Calculated properties

With r²SCAN+rVV10, we obtain for MgHg2Te3 in Cc a bulk-to-shear modulus ratio of 3.16, a longitudinal wave speed cL of 3.00 km/s, a sound velocity vT (shear mode) of 1.41 km/s, a Debye sound velocity vD of 1.59 km/s, a θD of 146 K and an amorphous limit of the lattice thermal conductivity of 0.31 W m⁻¹ K⁻¹. Calculations on Cu2Ta4O11 in C2/c with DFT (r2SCAN) yield a bulk-to-shear modulus ratio of 4.40, a longitudinal wave speed cL of 5.58 km/s, a sound velocity vT (shear mode) of 2.33 km/s, a Debye sound velocity vD of 2.64 km/s, a θD of 340 K and an amorphous limit of the lattice thermal conductivity of 1.1 W m⁻¹ K⁻¹. Calculations on Mg6IrIn2 in P-62m with DFT (r2SCAN) (remark: metallic, and in good metals electrons carry most of the heat) yield a bulk-to-shear modulus ratio of 1.76, a longitudinal wave speed cL of 4.32 km/s, a sound velocity vT (shear mode) of 2.46 km/s, a Debye sound velocity vD of 2.73 km/s, a θD of 297 K and an amorphous limit of the lattice thermal conductivity of 0.68 W m⁻¹ K⁻¹. With DFT (r2SCAN), we obtain for Pt2TiIn in Pmmn (remark: metallic, and in good metals electrons carry most of the heat) a bulk-to-shear modulus ratio of 3.40, a longitudinal wave speed cL of 4.30 km/s, a sound velocity vT (shear mode) of 1.97 km/s, a Debye sound velocity vD of 2.22 km/s, a θD of 261 K and an amorphous limit of the lattice thermal conductivity of 0.71 W m⁻¹ K⁻¹. Calculations on K2EuSiSe5 in P21/c with r²SCAN+rVV10 yield a bulk-to-shear modulus ratio of 1.94, a longitudinal wave speed cL of 3.36 km/s, a sound velocity vT (shear mode) of 1.85 km/s, a Debye sound velocity vD of 2.07 km/s, a θD of 203 K and an amorphous limit of the lattice thermal conductivity of 0.43 W m⁻¹ K⁻¹. With DFT (r2SCAN), we obtain for Zr2Se3 in P21/m a bulk-to-shear modulus ratio of 1.69, a longitudinal wave speed cL of 4.16 km/s, a sound velocity vT (shear mode) of 2.39 km/s, a Debye sound velocity vD of 2.66 km/s, a θD of 274 K and an amorphous limit of the lattice thermal conductivity of 0.60 W m⁻¹ K⁻¹. Calculations on LaSiF in Cmcm with DFT (r2SCAN) (remark: metallic, and in good metals electrons carry most of the heat) yield a bulk-to-shear modulus ratio of 1.69, a longitudinal wave speed cL of 5.56 km/s, a sound velocity vT (shear mode) of 3.20 km/s, a Debye sound velocity vD of 3.55 km/s, a θD of 394 K and an amorphous limit of the lattice thermal conductivity of 0.92 W m⁻¹ K⁻¹. With DFT (r2SCAN), we obtain for GePN3 in P21 a bulk-to-shear modulus ratio of 1.28, a longitudinal wave speed cL of 7.81 km/s, a sound velocity vT (shear mode) of 4.83 km/s, a Debye sound velocity vD of 5.33 km/s, a θD of 694 K and an amorphous limit of the lattice thermal conductivity of 1.9 W m⁻¹ K⁻¹. With DFT (r2SCAN), we obtain for MgRh2Sn in Fm-3m (remark: metallic, and in good metals electrons carry most of the heat) a bulk-to-shear modulus ratio of 2.52, a longitudinal wave speed cL of 5.21 km/s, a sound velocity vT (shear mode) of 2.66 km/s, a Debye sound velocity vD of 2.98 km/s, a θD of 355 K and an amorphous limit of the lattice thermal conductivity of 0.94 W m⁻¹ K⁻¹. Calculations on BaSrMgS3 in Pnma with r²SCAN+rVV10 yield a bulk-to-shear modulus ratio of 1.79, a longitudinal wave speed cL of 4.87 km/s, a sound velocity vT (shear mode) of 2.75 km/s, a Debye sound velocity vD of 3.06 km/s, a θD of 308 K and an amorphous limit of the lattice thermal conductivity of 0.66 W m⁻¹ K⁻¹. With r²SCAN+rVV10, we obtain for NaLaSe2 in R-3m a bulk-to-shear modulus ratio of 1.63, a longitudinal wave speed cL of 3.83 km/s, a sound velocity vT (shear mode) of 2.23 km/s, a Debye sound velocity vD of 2.47 km/s, a θD of 242 K and an amorphous limit of the lattice thermal conductivity of 0.50 W m⁻¹ K⁻¹. With r²SCAN+rVV10, we obtain for Ta2NiS6 in C2/m a bulk-to-shear modulus ratio of 1.79, a longitudinal wave speed cL of 3.75 km/s, a sound velocity vT (shear mode) of 2.12 km/s, a Debye sound velocity vD of 2.36 km/s, a θD of 263 K and an amorphous limit of the lattice thermal conductivity of 0.62 W m⁻¹ K⁻¹. With DFT (r2SCAN), we obtain for Y2NiIn in P4/mmm (remark: metallic, and in good metals electrons carry most of the heat) a bulk-to-shear modulus ratio of 2.19, a longitudinal wave speed cL of 4.29 km/s, a sound velocity vT (shear mode) of 2.28 km/s, a Debye sound velocity vD of 2.55 km/s, a θD of 268 K and an amorphous limit of the lattice thermal conductivity of 0.61 W m⁻¹ K⁻¹. Calculations on SrCa2Ti2O7 in I4/mmm with DFT (r2SCAN) yield a bulk-to-shear modulus ratio of 1.66, a longitudinal wave speed cL of 8.37 km/s, a sound velocity vT (shear mode) of 4.84 km/s, a Debye sound velocity vD of 5.37 km/s, a θD of 694 K and an amorphous limit of the lattice thermal conductivity of 1.9 W m⁻¹ K⁻¹. Calculations on CaAuSi in P-6m2 with DFT (r2SCAN) (remark: metallic, and in good metals electrons carry most of the heat) yield a bulk-to-shear modulus ratio of 2.11, a longitudinal wave speed cL of 4.09 km/s, a sound velocity vT (shear mode) of 2.20 km/s, a Debye sound velocity vD of 2.46 km/s, a θD of 262 K and an amorphous limit of the lattice thermal conductivity of 0.60 W m⁻¹ K⁻¹. With DFT (r2SCAN), we obtain for ZnSiF6 in P-31c a bulk-to-shear modulus ratio of 1.28, a longitudinal wave speed cL of 5.10 km/s, a sound velocity vT (shear mode) of 3.15 km/s, a Debye sound velocity vD of 3.48 km/s, a θD of 470 K and an amorphous limit of the lattice thermal conductivity of 1.3 W m⁻¹ K⁻¹. Calculations on C11H8N2S in P21 with r²SCAN+rVV10 yield a bulk-to-shear modulus ratio of 2.63, a longitudinal wave speed cL of 3.34 km/s, a sound velocity vT (shear mode) of 1.68 km/s, a Debye sound velocity vD of 1.88 km/s, a θD of 259 K and an amorphous limit of the lattice thermal conductivity of 0.79 W m⁻¹ K⁻¹. With DFT (r2SCAN), we obtain for diamond (C) a bulk-to-shear modulus ratio of 0.82, a longitudinal wave speed cL of 18.3 km/s, a sound velocity vT (shear mode) of 12.5 km/s, a Debye sound velocity vD of 13.6 km/s, a θD of 2271 K and an amorphous limit of the lattice thermal conductivity of 7.6 W m⁻¹ K⁻¹. When it is measured, the longitudinal speed of sound is 18.2 km/s (cubic), the transverse speed of sound is 12.8 km/s (diamond) and the Debye temperature is 1860 K (diamond, 3-layer polytype, calorimetric, fitted where Cm = half of 3R). With DFT (r2SCAN), we obtain for Y2NbRuSi2 in P-4m2 (remark: metallic, and in good metals electrons carry most of the heat) a bulk-to-shear modulus ratio of 2.23, a longitudinal wave speed cL of 5.40 km/s, a sound velocity vT (shear mode) of 2.86 km/s, a Debye sound velocity vD of 3.20 km/s, a θD of 352 K and an amorphous limit of the lattice thermal conductivity of 0.85 W m⁻¹ K⁻¹. With DFT (r2SCAN), we obtain for NiRhSi in P4/nmm (remark: metallic, and in good metals electrons carry most of the heat) a bulk-to-shear modulus ratio of 3.00, a longitudinal wave speed cL of 6.27 km/s, a sound velocity vT (shear mode) of 3.01 km/s, a Debye sound velocity vD of 3.39 km/s, a θD of 440 K and an amorphous limit of the lattice thermal conductivity of 1.3 W m⁻¹ K⁻¹. With DFT (r2SCAN), we obtain for enargite-type Cu3SbS4 a bulk-to-shear modulus ratio of 2.44, a longitudinal wave speed cL of 5.00 km/s, a sound velocity vT (shear mode) of 2.57 km/s, a Debye sound velocity vD of 2.88 km/s, a θD of 319 K and an amorphous limit of the lattice thermal conductivity of 0.78 W m⁻¹ K⁻¹. With DFT (r2SCAN), we obtain for Ca4Al5Si6 in Cmc21 (remark: metallic, and in good metals electrons carry most of the heat) a bulk-to-shear modulus ratio of 1.57, a longitudinal wave speed cL of 6.81 km/s, a sound velocity vT (shear mode) of 4.00 km/s, a Debye sound velocity vD of 4.43 km/s, a θD of 479 K and an amorphous limit of the lattice thermal conductivity of 1.1 W m⁻¹ K⁻¹. With DFT (r2SCAN), we obtain for CaPd3P in P4/nmm (remark: metallic, and in good metals electrons carry most of the heat) a bulk-to-shear modulus ratio of 2.83, a longitudinal wave speed cL of 4.85 km/s, a sound velocity vT (shear mode) of 2.38 km/s, a Debye sound velocity vD of 2.67 km/s, a θD of 305 K and an amorphous limit of the lattice thermal conductivity of 0.79 W m⁻¹ K⁻¹. With DFT (r2SCAN), we obtain for La2MgNbO6 in P21/c a bulk-to-shear modulus ratio of 2.21, a longitudinal wave speed cL of 6.26 km/s, a sound velocity vT (shear mode) of 3.33 km/s, a Debye sound velocity vD of 3.72 km/s, a θD of 473 K and an amorphous limit of the lattice thermal conductivity of 1.3 W m⁻¹ K⁻¹. With r²SCAN+rVV10, we obtain for SrSn2P2 in R-3m a bulk-to-shear modulus ratio of 1.35, a longitudinal wave speed cL of 4.52 km/s, a sound velocity vT (shear mode) of 2.76 km/s, a Debye sound velocity vD of 3.04 km/s, a θD of 307 K and an amorphous limit of the lattice thermal conductivity of 0.64 W m⁻¹ K⁻¹. Calculations on O3-NaScO2 in R-3m with DFT (r2SCAN) yield a bulk-to-shear modulus ratio of 1.44, a longitudinal wave speed cL of 7.87 km/s, a sound velocity vT (shear mode) of 4.73 km/s, a Debye sound velocity vD of 5.23 km/s, a θD of 687 K and an amorphous limit of the lattice thermal conductivity of 1.9 W m⁻¹ K⁻¹. With DFT (r2SCAN), we obtain for Sr2YSbO6 in P21/c a bulk-to-shear modulus ratio of 1.86, a longitudinal wave speed cL of 6.61 km/s, a sound velocity vT (shear mode) of 3.70 km/s, a Debye sound velocity vD of 4.12 km/s, a θD of 508 K and an amorphous limit of the lattice thermal conductivity of 1.3 W m⁻¹ K⁻¹. Calculations on NaLaW2O8 in I-4 with DFT (r2SCAN) yield a bulk-to-shear modulus ratio of 2.33, a longitudinal wave speed cL of 4.14 km/s, a sound velocity vT (shear mode) of 2.17 km/s, a Debye sound velocity vD of 2.42 km/s, a θD of 300 K and an amorphous limit of the lattice thermal conductivity of 0.82 W m⁻¹ K⁻¹. With DFT (r2SCAN), we obtain for Sc3Hf2TiN6 in C2/m (remark: metallic, and in good metals electrons carry most of the heat) a bulk-to-shear modulus ratio of 1.32, a longitudinal wave speed cL of 7.95 km/s, a sound velocity vT (shear mode) of 4.88 km/s, a Debye sound velocity vD of 5.39 km/s, a θD of 719 K and an amorphous limit of the lattice thermal conductivity of 2.0 W m⁻¹ K⁻¹. Calculations on Ca2Pd3O8 in R-3m with DFT (r2SCAN) yield a bulk-to-shear modulus ratio of 2.72, a longitudinal wave speed cL of 6.05 km/s, a sound velocity vT (shear mode) of 3.00 km/s, a Debye sound velocity vD of 3.37 km/s, a θD of 428 K and an amorphous limit of the lattice thermal conductivity of 1.2 W m⁻¹ K⁻¹. Calculations on TlMnCl3 in Pnma with r²SCAN+U+rVV10 yield a bulk-to-shear modulus ratio of 2.29, a longitudinal wave speed cL of 3.12 km/s, a sound velocity vT (shear mode) of 1.64 km/s, a Debye sound velocity vD of 1.84 km/s, a θD of 188 K and an amorphous limit of the lattice thermal conductivity of 0.42 W m⁻¹ K⁻¹. Calculations on HoMoO4Cl in C2/m with DFT (r2SCAN) yield a bulk-to-shear modulus ratio of 3.63, a longitudinal wave speed cL of 4.72 km/s, a sound velocity vT (shear mode) of 2.12 km/s, a Debye sound velocity vD of 2.39 km/s, a θD of 277 K and an amorphous limit of the lattice thermal conductivity of 0.75 W m⁻¹ K⁻¹.